Computed values

Task: estimate the DFT (PBEsol) result for TaNbIrAl3 [P63mc].
Answer: formation energy from the elements -0.59 eV per atom

Q: What does DFT (PBEsol) give for intermetallic Mg3CdHf4Bi4 [Amm2, no. 38]?
A: The formation energy from the elements is -0.22 eV per atom.

Q: What does optPBE-vdW give for tin germanide (SnGe) [Pmma, no. 51] (remark: doubtful: it includes the strain energy of another functional's geometry)?
A: The formation energy from the elements is 0.07 eV per atom.

Q: What does hybrid DFT (HSE06) give for intermetallic LaSc5Rh4 [P4/mmm, no. 123] (remark: doubtful: it includes the strain energy of another functional's geometry)?
A: The formation energy from the elements is -0.98 eV per atom.

Q: What does r2SCAN+D3(BJ) give for titanium bismuth phosphide (Ti6Bi2P) [P-62m, no. 189]?
A: The formation energy from the elements is -0.60 eV per atom.

Q: What does hybrid DFT (HSE06) give for BaAg2SiSe4 [I-42m, no. 121]?
A: The formation energy from the elements is -0.93 eV per atom.

Task: estimate the PET-OMat-S (machine-learned potential) result for Ca2Ru4B2Sn3Si [I4mm].
Answer: formation energy from the elements -0.36 eV per atom

Q: What does DFT (PBEsol) give for intermetallic MgAu8Al2 [C2/m, no. 12]?
A: The formation energy from the elements is -0.35 eV per atom.

Task: estimate the PBEsol+D3(BJ) result for strontium chloride (SrCl4) [P-1, no. 2] (remark: doubtful: it includes the strain energy of another functional's geometry).
Answer: formation energy from the elements -1.65 eV per atom

Q: What does SevenNet-0 (machine-learned potential) give for V2Pt3S3Se7 [Cm, no. 8] (remark: doubtful: it includes the strain energy of another functional's geometry)?
A: The formation energy from the elements is -0.51 eV per atom.

Q: What does DFT (PBEsol) give for intermetallic Mg2ScZn [I4/mmm, no. 139]?
A: The formation energy from the elements is -0.18 eV per atom.

Task: estimate the PET-OMAD-S (machine-learned potential) result for In3Ga3NP4As [P1, no. 1].
Answer: formation energy from the elements -0.24 eV per atom

Task: estimate the PET-MAD-S 1.6 (machine-learned potential) result for intermetallic Hf2Pd2Au [Cmcm, no. 63] (remark: doubtful).
Answer: formation energy from the elements -0.70 eV per atom

Q: What does TPSS give for YScTa2Ir4SbP3 [Pm] (remark: doubtful: it includes the strain energy of another functional's geometry)?
A: The formation energy from the elements is -0.64 eV per atom.

Task: estimate the DFT (r2SCAN) result for Cu2PSe4 [I-42m, no. 121].
Answer: formation energy from the elements -0.18 eV per atom

Task: estimate the optPBE-vdW result for barium palladium phosphide (BaPdP) [P-6m2, no. 187] (remark: doubtful: it includes the strain energy of another functional's geometry).
Answer: formation energy from the elements -1.00 eV per atom

Q: What does rMS-RPBEl give for HfCuSiAs [P4/nmm, no. 129] (remark: doubtful: it includes the strain energy of another functional's geometry)?
A: The formation energy from the elements is -0.55 eV per atom.

Q: What does DFT (r2SCAN) give for Ba2Cd2Se3SO16 [P1]?
A: The formation energy from the elements is -1.58 eV per atom.

Q: What does DFT (r2SCAN) give for indium aluminum antimonide (In4AlSb5) [I-4m2, no. 119]?
A: The formation energy from the elements is -0.24 eV per atom.

Task: estimate the PET-MAD-S 1.6 (machine-learned potential) result for intermetallic YSc3Pt4Ag4 [Cm, no. 8].
Answer: formation energy from the elements -0.83 eV per atom

Task: estimate the optB88-vdW result for a sheet of MnPt3O8 [R-3m] (1 layer) (remark: not the ground state; doubtful: it includes the strain energy of another functional's geometry).
Answer: formation energy from the elements -0.89 eV per atom

Q: What does MS-B86bl give for intermetallic Ca4CdAg3 [Im-3m, no. 229] (remark: doubtful: it includes the strain energy of another functional's geometry)?
A: The formation energy from the elements is -0.28 eV per atom.

Task: estimate the r2SCAN+rVV10 result for MoWO6 [P-1].
Answer: formation energy from the elements -2.18 eV per atom

Q: What does DFT (LDA) give for hafnium molybdenum tungsten silicide (Hf4MoWSi4) [P4/m, no. 83] (remark: doubtful: it includes the strain energy of another functional's geometry)?
A: The formation energy from the elements is -0.79 eV per atom.